Computed values

With r2SCAN+rVV10, we obtain for Ni3GaAs3 [Pmn21] an average volume per atom of 14.5 A^3/atom.